DFT results

| crystal | case | theory | remark | surface-normal component of the infrared intensity per cell [km/mol] |
|---|---|---|---|---|
| (101) surface of α-cristobalite SiO₂ with 4.9 Q³ silanols/nm² | band of the antisymmetric deformation of CH3 bonded to N (12 modes per cell) at the reacting site after the step O-H* + Mo(NMe2)4 → O-Mo(NMe2)3* + HNMe2, 1.6 nm² cell | r2SCAN+rVV10 | not checked against measurements; the product may have lower forms | 25 |